Computed values

Compound; Space group; System; Functional; Remark; Result
HfZrO4 (HZO); Pc, no. 7; zirconium monovacancy adjacent to an oxygen monovacancy, 1Hf+2Zr-coordinated O site (mean 2.11 Å), net spin polarization 1 μB in the +1 charge state and 0 μB in the 0 charge state, +1 state taken in its metastable configuration; DD-r2SCAN; "the carrier changes its orbital on the way; the host also self-traps holes; such barriers missed their lab check, and real ones can be far lower"; nonradiative hole capture barrier in the Marcus approximation, charge state 0 before capture 0.00 eV
α-quartz silica; -; silicon monovacancy adjacent to a zirconium substitutional on silicon, net spin moment: 1 μB for charge +1, 0 μB for charge 0; HISS; "the carrier changes its orbital on the way; such barriers missed their lab check, and real ones can be far lower"; nonradiative hole capture barrier in the Marcus approximation, charge state 0 before capture 0.01 eV
silicon-I; -; carbon in an interstitial position adjacent to substitutional bismuth, M_tot = 0 μ_B at q = +1, M_tot = 1 μ_B at q = 0, metastable state at q = 0; DD-r2SCAN; "other motions may carry the capture; such barriers missed their lab check, and real ones can be far lower"; activation barrier for capture of an electron at charge +1, Marcus model 0.39 eV
wurtzite aluminum nitride; P63mc, no. 186; silver substitutional on aluminum, net spin moment: 2 μB for charge 0, 1 μB for charge -1; HSE06; such barriers missed their lab check, and real ones can be far lower; nonradiative hole capture barrier in the Marcus approximation, charge state -1 before capture 0.71 eV
tungstenite (tungsten disulfide); P63/mmc, no. 194; carbon substitutional on sulfur, net spin moment: 0 μB for charge 0, 1 μB for charge -1; r2SCAN; such barriers missed their lab check, and real ones can be far lower; "activation barrier for capture of an electron at charge 0, Marcus model 1.79 eV; classical activation energy for hole capture at charge -1, from the CC diagram 0.52 eV; nonradiative hole capture barrier in the Marcus approximation, charge state -1 before capture 0.31 eV"
tetragonal strontium titanate; -; gold substitutional on titanium, net spin moment: 0 μB for charge +1, 1 μB for charge 0; HSE06; "one charge is never the lowest (negative U); the carrier changes its orbital on the way; depends on the cell's size; may include a distortion of the host itself; such barriers missed their lab check, and real ones can be far lower"; "activation barrier for capture of an electron at charge +1, Marcus model 0.00 eV; classical activation energy for hole capture at charge 0, from the CC diagram 0.08 eV; nonradiative hole capture barrier in the Marcus approximation, charge state 0 before capture 0.06 eV"
zinc-blende CdTe; F-43m; Ru on Cd's site, net spin 0 μB at charge +2 and 1 μB at charge +1; r2SCAN; such barriers missed their lab check, and real ones can be far lower; "activation barrier for capture of an electron at charge +2, Marcus model 0.74 eV; classical activation energy for hole capture at charge +1, from the CC diagram 0.01 eV; nonradiative hole capture barrier in the Marcus approximation, charge state +1 before capture 0.01 eV"
ZnTe (zinc telluride); F-43m, no. 216; cobalt substitutional on zinc, net spin moment: 3 μB for charge 0, 2 μB for charge -1; HISS; such barriers missed their lab check, and real ones can be far lower; activation barrier for capture of an electron at charge 0, Marcus model 0.85 eV
zincblende zinc selenide; F-43m, no. 216; selenium-on-zinc antisite, net spin moment: 0 μB for charge 0, 1 μB for charge -1; HSE06; "one vibration describes it poorly; from an extrapolated curve; such barriers missed their lab check, and real ones can be far lower"; "activation barrier for capture of an electron at charge 0, Marcus model 0.06 eV; nonradiative hole capture barrier in the Marcus approximation, charge state -1 before capture 0.18 eV"
beta-Ga2O3; C2/m; S on O's site next to a vacancy of Ga, on the Ga site with 4 O neighbours at a mean 1.84 Å and the O site with 3 Ga neighbours at a mean 1.91 Å, net spin 1 μB at charge -2 and 0 μB at charge -3; HISS; "one charge is never the lowest (negative U); the host also self-traps holes; such barriers missed their lab check, and real ones can be far lower"; nonradiative hole capture barrier in the Marcus approximation, charge state -3 before capture 1.58 eV
cubic yttrium oxide; Ia-3, no. 206; yttrium monovacancy, Y site with 6 O ligands, mean bond length 2.28 Å, net spin moment 0 μB when the charge is -1 and 1 μB when it is -2, metastable geometry at charge -2; DD-r2SCAN; "one charge is never the lowest (negative U); a lower electronic state was found; the carrier changes its orbital on the way; one vibration describes it poorly; such barriers missed their lab check, and real ones can be far lower"; activation barrier for capture of an electron at charge -1, Marcus model 0.03 eV
β-silicon nitride; P63/m, no. 176; hydrogen in an interstitial position adjacent to a titanium substitutional on silicon, M_tot = 0 μ_B at q = +1, M_tot = 1 μ_B at q = 0, metastable state at q = 0; r2SCAN; such barriers missed their lab check, and real ones can be far lower; "activation barrier for capture of an electron at charge +1, Marcus model 1.12 eV; classical activation energy for hole capture at charge 0, from the CC diagram 1.02 eV; nonradiative hole capture barrier in the Marcus approximation, charge state 0 before capture 0.96 eV"
4H-silicon carbide; -; carbon monovacancy adjacent to a sulfur substitutional on carbon, on a hexagonal C lattice site and a quasi-cubic C lattice site, respectively, total spin moment 1 μB in the +3 charge state and 0 μB in the +2 charge state; DD-r2SCAN; "the pair isn't bound at some charges; such barriers missed their lab check, and real ones can be far lower"; "activation barrier for capture of an electron at charge +3, Marcus model 1.91 eV; classical activation energy for hole capture at charge +2, from the CC diagram 0.02 eV; nonradiative hole capture barrier in the Marcus approximation, charge state +2 before capture 0.01 eV"
zincblende gallium arsenide; F-43m, no. 216; arsenic monovacancy adjacent to a zinc substitutional on gallium, M_tot = 1 μ_B at q = +1, M_tot = 0 μ_B at q = 0, metastable state at q = 0; DD-r2SCAN; "one charge is never the lowest (negative U); other motions may carry the capture; one vibration describes it poorly; from an extrapolated curve; such barriers missed their lab check, and real ones can be far lower"; activation barrier for capture of an electron at charge +1, Marcus model 0.11 eV
cubic indium oxide; -; hydrogen in an interstitial position adjacent to a zinc substitutional on indium, In site with 6 O ligands, mean bond length 2.19 Å, net spin moment 1 μB when the charge is +1 and 0 μB when it is 0, metastable geometry at charge +1; HSE06; "from an extrapolated curve; such barriers missed their lab check, and real ones can be far lower"; activation barrier for capture of an electron at charge +1, Marcus model 1.41 eV
InGaZnO4 (IGZO); P2/m, no. 10; gallium monovacancy adjacent to a hafnium substitutional on indium, cations ordered, In site, first shell of 6 O with mean distance 2.19 Å, m_tot = 2 μB at q = 0 and 1 μB at q = -1; DD-r2SCAN; "one charge is never the lowest (negative U); such barriers missed their lab check, and real ones can be far lower"; "activation barrier for capture of an electron at charge 0, Marcus model 0.26 eV; nonradiative hole capture barrier in the Marcus approximation, charge state -1 before capture 0.06 eV"
ZrSiO4 (zirconium silicate); I41/amd, no. 141; phosphorus substitutional on silicon, net spin moment: 0 μB for charge +1, 1 μB for charge 0; HISS; "one charge is never the lowest (negative U); the carrier changes its orbital on the way; such barriers missed their lab check, and real ones can be far lower"; activation barrier for capture of an electron at charge +1, Marcus model 0.00 eV
monoclinic HfO2; P21/c; S on O's site next to interstitial H, on the O site with 3 Hf neighbours at a mean 2.08 Å, net spin 0 μB at charge +3 and 1 μB at charge +2; r2SCAN; "it has rearranged away from the named sites; one charge is never the lowest (negative U); such barriers missed their lab check, and real ones can be far lower"; activation barrier for capture of an electron at charge +3, Marcus model 0.13 eV
α-alumina; R-3c, no. 167; platinum substitutional on aluminum, net spin moment: 2 μB for charge -1, 1 μB for charge -2; DD-r2SCAN; "one charge is never the lowest (negative U); such barriers missed their lab check, and real ones can be far lower"; activation barrier for capture of an electron at charge -1, Marcus model 0.07 eV
HfSiO4 (hafnium silicate); I41/amd, no. 141; copper substitutional on hafnium, net spin moment: 2 μB for charge -1, 1 μB for charge -2; HSE06; "the carrier changes its orbital on the way; such barriers missed their lab check, and real ones can be far lower"; nonradiative hole capture barrier in the Marcus approximation, charge state -2 before capture 0.03 eV
monoclinic ZrO2; P21/c; Mn on Zr's site, net spin 3 μB at charge 0 and 4 μB at charge -1; DD-r2SCAN; "the host also self-traps holes; such barriers missed their lab check, and real ones can be far lower"; nonradiative hole capture barrier in the Marcus approximation, charge state -1 before capture 0.13 eV
C; Fd-3m; Au on C's site, net spin 2 μB at charge -1 and 1 μB at charge -2; HSE06; such barriers missed their lab check, and real ones can be far lower; activation barrier for capture of an electron at charge -1, Marcus model 0.52 eV
rutile TiO2; P42/mnm; Ru on Ti's site, net spin 2 μB at charge 0 and 1 μB at charge -1; DD-r2SCAN; "depends on the cell's size; such barriers missed their lab check, and real ones can be far lower"; activation barrier for capture of an electron at charge 0, Marcus model 0.11 eV
hexagonal gallium nitride; -; lithium substitutional on gallium adjacent to an aluminum substitutional on gallium, net spin moment: 2 μB for charge 0, 1 μB for charge -1; HISS; such barriers missed their lab check, and real ones can be far lower; "activation barrier for capture of an electron at charge 0, Marcus model 1.54 eV; nonradiative hole capture barrier in the Marcus approximation, charge state -1 before capture 0.01 eV"